First-principles data

the reaction CH3CH(CH2)OH* → CH3C(CH2)OH* + H* on Ru(0001); rev-vdW-DF2 (remark: not checked against measurements); reaction energy with each species adsorbed separately: -0.43 eV